RPBE on r²SCAN geometries run on initially bare amorphous HfO2, with O replaced by 2 F at 5.0 per nm², recoil ejection of HfF5 from the surface, whole-group outward normal kick of HfF5 (shared ligands counted), surface bonds 1 Hf-F + 4 F-Hf, Hf depth 1.87 Å below the highest atom, 1.19 nm² cell at 0 K (remark: not checked against measurements; a learned potential made the glass) finished: frozen-fragment dissociation energy for loss of neutral HfF5 = 10.28 eV
r²SCAN run on F/Si(100) at a coverage of 16.9 nm⁻² (substrate initially bare with p(2×2) buckled dimers), recoil ejection of F from the surface, momentum imparted along the outward normal to the topmost atom, F, held to the surface by 1 F-Si bond, 1.18 nm² surface cell at 0 K (remark: this method missed its lab check on differences between elements' cohesive energies) finished: unrelaxed removal energy of neutral F (all atoms fixed) = 6.69 eV
PBEsol on r²SCAN geometries run on surface obtained by adding 3.6 F atoms per nm² to bare Al(111), recoil ejection of AlF from the surface, kick along the outward normal to the group AlF as a whole with ligands that it shared with its neighbours, which has 8 Al-Al and 1 F-Al bonds to the surface and whose Al lies 3.72 Å below the highest atom, 0.83 nm² cell at 0 K (remark: the same calculation in r2SCAN missed its lab check on differences between elements' cohesive energies) finished: frozen-fragment dissociation energy for loss of neutral AlF = 3.74 eV